Calculated properties

Task: estimate the PBEsol on HSE06 geometries result for v_N–Zn_Ga in hexagonal GaN (charge +1, spin 1/2, about Cs symmetry, nucleus: Ga with 3 N at 1.90 Å, with the most spin, mean of 2 alike) (remark: this charge is never the stable one).
Answer: quadrupole coupling eQVzz/h of ⁶⁹Ga 74.2 MHz and net spin on the atom (in its Voronoi cell) 0.170 electrons

Q: What does rev-vdW-DF2 give for the reaction C6H6* → cyclo[CCHCHCHCHCH]* + H* on Si-terminated Mo5Si3(110)?
A: The C-H distance in the transition state (breaking bond) is 1.64 Å, the magnitude of the transition state's imaginary frequency (rigid slab) is 908 cm-1, the net Bader charge on the adsorbate in the transition state is -0.48 e and the zero-point correction to the forward barrier is -0.11 eV.

Q: What does ωB97M-V/SMD//B3LYP-D4 give for the aqueous cleavage of the Ge-O bond of Ge(OH)3-OGe(OH)3 (a cluster model of GeO2) by water (2 further explicit waters, in pure water, associative path) (remark: this method missed its lab check; in ωB97M-V/SMD it lies below a neighboring minimum, so is no barrier from that side)?
A: The Gibbs energy of the second transition state relative to the separated reactants (2 H transfers, 25 °C) is 57.6 kJ/mol and the Gibbs energy of the third transition state relative to the separated reactants (Ge-O breaks and 2 H transfers, 25 °C) is 58.6 kJ/mol.

Task: estimate the DFT-r2SCAN result for Mg_Si–C_O in α-quartz SiO2 in P3_221 (energetically preferred configuration in each charge state) (remark: the spin is unsure; not checked against measurements).
Answer: relaxation volume (charge 0) -2.1 Å³

Task: estimate the r2SCAN ΔSCF result for v_Ga–Si_In in CuAu-type In0.5Ga0.5As (In and Ga in alternate (001) planes (the real alloy is mostly random), charge -2, atom: Si with 4 As at 2.36 to 2.44 Å, part of the defect) (remark: such values missed their lab check; one k-point can split like atoms by about 0.3 eV; the frozen core may make Si's shifts 10 to 20% too large).
Answer: core-level Si 2p binding-energy shift (relative to Si on Ga's site at charge +1) -0.89 eV, initial-state part of the Si 2p shift (relative to Si on Ga's site at charge +1) -0.90 eV and final-state (screening) part of the Si 2p shift (relative to Si on Ga's site at charge +1) 0.01 eV

Task: estimate the r2SCAN+rVV10 result for the SnS2 monolayer supported on a polar α-In2Se3-like In2Te3 monolayer (2×2 SnS2 on the tetrahedral side of a √3×√3 polar layer strained to match, 30° twist, P toward SnS2) (remark: not checked against measurements; rough, as the gap is nearly or fully closed).
Answer: interlayer binding energy 12.74 meV/Å², interlayer spacing between the facing atomic planes 3.570 Å, electrostatic potential step (vacuum above minus below) 0.413 V and electron transfer from the polar layer to SnS2 14.52 ×10¹² cm⁻²

Task: estimate the r2SCAN+rVV10 result for a single Y adatom on freestanding 1H-MoS2 monolayer with a vertical O_S + O_S substitutional pair (remark: this method missed its lab check).
Answer: energy relative to bulk Y (at its deepest site) 0.37 eV

Q: What does r2SCAN+rVV10 give for tetragonal (P42/nmc) ZrO2 with Ce on 12.5% of the cation sites, with the dopants filling adjacent cation planes in turn, normal to the polar phase's a axis (stress-free, Zr28Ce4O64 cell)?
A: The density is 6.251 g/cm³ and the effective polar phonon frequency is 206 cm-1.

Task: estimate the harmonic transition-state theory on RPBE//rev-vdW-DF2 result for Cl transfer from adsorbed SiCl3N(CH3)2 to the Mo/Si-terminated tetragonal MoSi2(110) surface to give SiCl2N(CH3)2* and Cl* (remark: no saddle was found on the path; the reactant is unbound in this method, so this means little).
Answer: log10 of the forward rate constant in s⁻¹ (200 °C) 13.0, log10 of the forward rate constant in s⁻¹ (300 °C) 13.1 and log10 of the forward rate constant in s⁻¹ (400 °C) 13.1

Task: estimate the RPBE-D3(0) on r2SCAN+rVV10 geometries result for one Ne atom on free-standing graphene with a four-atom hole (one C and its three neighbours) (at the transition state for permeation) (remark: the spin state depends on the k-mesh).
Answer: net spin moment 0.72 μB

Q: What does HSE06 on r2SCAN+rVV10 geometries give for a 6-layer stack of MoS2 in AbA BcB CaC BcB CaC AbA stacking (sites lettered from the bottom, anions in capitals) (remark: not checked against measurements)?
A: The mean electrostatic potential at layer 2's atoms minus layer 1's (from the bottom) is -43.3 mV, the mean electrostatic potential at layer 3's atoms minus layer 2's (from the bottom) is -50.3 mV, the mean electrostatic potential at layer 4's atoms minus layer 3's (from the bottom) is 49.8 mV, the mean electrostatic potential at layer 5's atoms minus layer 4's (from the bottom) is -51.0 mV and the mean electrostatic potential at layer 6's atoms minus layer 5's (from the bottom) is -56.8 mV.

Task: estimate the HSE06-D3(BJ)//r2SCAN+rVV10 result for the etch step *AlF2 + *O + HF(g) + HF(g) → *AlF2-F + *O-H + HF(g) (HF splitting its H-F bond over AlF2 and O, with a second HF as the proton's relay) on fluorinated α-Al2O3(0001), with 5.1 terminal F and 5.1 bridging F per nm² (1.37 nm² cell) (remark: not checked against measurements; other bonds change too; the product isn't quite the equation's).
Answer: reaction energy (from the separated reactants to the separated products) -0.28 eV and reaction energy (from the separated reactants to the adsorbed products, before desorption) -0.82 eV